Simulation summary

| Compound | Space group | System | Theory | Bulk resistivity at room temperature [micro-ohm cm] |
|---|---|---|---|---|
| CoNiGeSi | Pmc21, No. 26 | in the unit cell of PdNiGeSi | DFT (r2SCAN) | 53.0 |